DFT results

At the r²SCAN+rVV10 level, the reaction H2O(g) → OH* + H* (dissociative adsorption; OH goes to the Ga atom and H to the As atom) at two bonded surface atoms (bare Ga and bare As) on clean GaAs (110) facet (1.35 nm² cell) (remark: not checked against measurements) shows a precursor-state adsorption energy before reaction (negative = bound) of -0.97 eV, a reaction energy ΔE, separated reactants → product of -0.06 eV and a reaction energy relative to the separated reactants, product at the best site found of -0.54 eV.
At the RPBE//r²SCAN+rVV10 level, the reaction O-Ni(acac)* + H2S → O-Ni(SH)* + Hacac (co-reactant's ligand exchange; following O-H* + Ni(acac)2 → O-Ni(acac)* + Hacac; the grafted Ni is bonded to one O and one OH of the surface) on alpha-cristobalite SiO2 (101) surface, single silanol coverage 4.9 /nm² (1.63 nm² cell) (remark: not checked against measurements) shows a precursor-state adsorption energy before reaction (negative = bound) of 0.08 eV, an E(separated products) − E(separated reactants) of 0.12 eV, a reaction energy at the most stable site found, from separated reactants to separated products of 0.04 eV, an energy of reaction from isolated reactants to adsorbed products, before any product desorbs of 0.11 eV and a desorption energy of the volatile product of 0.01 eV.
According to HSE06-D3(BJ)//r²SCAN+rVV10, the reaction GeCl4(g) → GeCl3* + Cl* (dissociative adsorption; GeCl3 goes to the Ge rest atom and Cl to the Ge adatom) at an adatom and the nearest rest atom (bare Ge and bare Ge) on clean Ge(111)-2×2 with adatoms (1.66 nm² cell) (remark: not checked against measurements) has a precursor-state adsorption energy before reaction (negative = bound) of -0.73 eV and a reaction energy ΔE, separated reactants → product of -2.29 eV.
According to rev-vdW-DF2//r²SCAN+rVV10, the reaction O-H* + AlMe3 → O-AlMe2* + CH4 (first ligand exchange) on Si(111), with one OH on each top Si atom (1.15 nm² cell) (remark: not checked against measurements) has an energy of adsorption of the unreacted species (exothermic taken as negative) of -1.09 eV, a net energy change from isolated reactants to isolated products of -2.29 eV, a reaction energy from separated reactants to separated products at the most favorable site found of -2.35 eV and an E(adsorbed products before desorption) − E(separated reactants) of -2.08 eV.